Relaxed structures from a DFT study of interstitial Ru in Al2O3 (R-3c)

They can include metastable forms, forms that only their symmetry keeps from distorting, and reference structures, such as a clean host or a free molecule. Many lattices were held, and may come from another functional. Learned potentials proposed many of the starting structures, and made any amorphous part.

A supercell with the defect (76 Al, 114 O and 1 Ru atoms), relaxed in HSE06:
191
Lattice="4.7596 10.9917 -4.3321 7.1393 -9.6178 -4.3321 -11.8989 -1.374 -4.3321" pbc="T T T"
Al -0.017 -0.011 -11.074
Al -0.009 -2.746 -10.601
Al -2.384 1.385 -10.592
Al 2.413 1.224 -10.538
O -0.957 -4.11 -9.784
O 1.65 -2.867 -9.755
O -3.12 -2.83 -9.759
O -0.74 -1.261 -9.755
O 6.228 -0.01 -9.76
O -0.728 1.256 -9.753
O 4.037 -1.291 -9.736
O 1.442 -0.053 -9.725
O -3.306 0.017 -9.748
O 4.054 1.197 -9.669
O 1.679 2.75 -9.667
O -3.11 2.863 -9.745
O -0.919 4.116 -9.745
O -3.109 5.381 -9.749
Al -4.791 -5.463 -8.983
Al 0.042 -5.41 -8.888
Al 2.384 -1.405 -8.889
Al 7.138 -1.367 -8.943
Al -2.389 -1.346 -8.912
Al -4.755 2.748 -8.897
Al -0.014 2.731 -8.895
Al 4.8 2.706 -8.864
Al -2.366 6.862 -8.917
Ru -2.443 -6.591 -8.544
Al -4.805 -8.269 -8.417
Al 2.42 -4.116 -8.423
Al -2.383 -4.044 -8.418
Al -4.77 0.005 -8.418
Al -0.004 -0.013 -8.416
Al 4.756 -0.019 -8.407
Al 9.509 0.012 -8.441
Al -2.383 4.118 -8.433
Al -4.766 8.19 -8.423
Al 2.383 4.123 -8.309
O 7.845 -2.557 -7.701
O -3.828 -9.631 -7.565
O -6.437 -8.362 -7.582
O -4.227 -6.742 -7.569
O 0.736 -6.748 -7.552
O -6.264 -5.458 -7.593
O 3.311 -5.502 -7.582
O -4.046 -4.208 -7.608
O 0.809 -4.192 -7.569
O 5.491 -4.228 -7.589
O -6.421 -2.619 -7.581
O -1.642 -2.584 -7.586
O 3.119 -2.63 -7.58
O -3.842 -1.362 -7.581
O 0.923 -1.376 -7.57
O 5.671 -1.364 -7.581
O 10.431 -1.361 -7.609
O -6.418 -0.103 -7.57
O -1.657 -0.095 -7.585
O 3.1 -0.122 -7.565
O 7.865 -0.086 -7.591
O -4.039 1.487 -7.576
O 0.716 1.47 -7.57
O 5.496 1.476 -7.559
O 10.242 1.49 -7.588
O -6.229 2.749 -7.569
O -1.462 2.744 -7.584
O 8.057 2.751 -7.581
O -4.034 4.003 -7.581
O 0.722 3.997 -7.569
O 5.508 3.999 -7.564
O -6.418 5.604 -7.583
O -1.651 5.598 -7.597
O 3.125 5.609 -7.566
O -3.833 6.834 -7.588
O 0.934 6.858 -7.604
O -6.426 8.12 -7.584
O -1.641 8.115 -7.593
O -1.314 -5.244 -7.531
O 3.313 2.737 -7.549
O -4.036 9.596 -7.549
O -1.467 -8.684 -7.399
Al 9.479 -2.711 -6.808
Al -0.012 5.502 -6.753
Al 2.388 -6.877 -6.731
Al -7.134 -6.848 -6.748
Al -4.768 -2.742 -6.749
Al 0.009 -2.742 -6.733
Al 4.76 -2.738 -6.737
Al -7.143 1.375 -6.714
Al -2.388 1.376 -6.741
Al 2.373 1.357 -6.732
Al 7.148 1.38 -6.731
Al -4.765 5.486 -6.738
Al 4.781 5.495 -6.739
Al -2.361 9.591 -6.737
Al -2.232 -7.144 -6.461
Al 2.388 -9.628 -6.267
Al -4.735 -5.502 -6.279
Al 4.741 -5.488 -6.267
Al -7.144 -1.371 -6.253
Al -2.376 -1.37 -6.263
Al 7.128 -1.355 -6.284
Al -4.765 2.745 -6.252
Al -0.015 2.739 -6.257
Al -2.387 6.856 -6.271
Al 2.387 6.886 -6.275
Al 7.144 6.87 -6.258
Al 0.035 -5.476 -6.242
Al 2.375 -1.371 -6.245
Al 4.771 2.734 -6.241
O 8.501 -3.921 -5.87
O 1.453 5.502 -5.456
O 4.033 -9.727 -5.425
O 1.661 -8.147 -5.41
O 6.403 -8.136 -5.414
O 3.833 -6.871 -5.417
O -3.075 -5.678 -5.396
O 1.665 -5.607 -5.401
O 6.383 -5.622 -5.45
O -5.472 -4.019 -5.425
O -0.703 -4 -5.392
O 4.019 -4.002 -5.427
O -8.058 -2.76 -5.422
O -3.291 -2.762 -5.433
O 1.461 -2.738 -5.401
O 6.176 -2.706 -5.431
O -10.243 -1.491 -5.402
O -5.485 -1.493 -5.42
O -0.727 -1.48 -5.412
O 4.013 -1.472 -5.404
O -7.872 0.124 -5.404
O -3.107 0.11 -5.418
O 1.646 0.114 -5.401
O 6.408 0.123 -5.412
O -10.448 1.386 -5.368
O -5.681 1.37 -5.403
O -0.926 1.374 -5.41
O 3.835 1.373 -5.4
O -3.112 2.632 -5.421
O 1.654 2.621 -5.443
O 6.412 2.64 -5.401
O -7.814 2.696 -5.383
O -5.47 4.242 -5.412
O -0.74 4.236 -5.436
O 4.041 4.229 -5.435
O -3.296 5.488 -5.415
O 6.22 5.495 -5.41
O -0.736 6.755 -5.448
O 4.037 6.76 -5.428
O 6.407 8.349 -5.412
O 1.657 8.372 -5.447
O 3.839 9.623 -5.424
O -0.855 -6.887 -5.339
Al 2.376 4.122 -4.686
Al 4.742 -8.247 -4.575
Al -2.37 -4.139 -4.593
Al 2.384 -4.114 -4.568
Al -4.753 -0.013 -4.574
Al -0.005 0 -4.566
Al 4.759 0.003 -4.565
Al -2.374 4.113 -4.58
Al 4.748 8.245 -4.581
Al -9.494 -0.045 -4.507
Al 2.386 -6.864 -4.085
Al -4.747 -2.758 -4.105
Al 0.007 -2.745 -4.087
Al 4.741 -2.728 -4.091
Al -2.386 1.368 -4.098
Al 2.377 1.371 -4.086
Al -0.011 5.514 -4.112
Al 4.769 5.497 -4.103
Al -7.113 1.362 -4.044
O 0.891 4.05 -3.373
O -1.645 -2.862 -3.257
O -4.01 -1.273 -3.267
O -1.453 0.005 -3.252
O -4.027 1.259 -3.25
O -1.668 2.853 -3.264
O 3.11 2.873 -3.258
O 3.099 5.398 -3.332
O 3.109 -5.379 -3.246
O 0.929 -4.123 -3.244
O 3.096 -2.852 -3.247
O 0.729 -1.257 -3.241
O -6.176 -0.033 -3.249
O 3.297 0.01 -3.236
O 0.732 1.269 -3.231
Al -2.369 -1.374 -2.421
Al 2.381 -1.369 -2.401
Al -0.043 2.745 -2.42
Al 2.307 4.179 -2.176
Al 0.009 0 -1.919
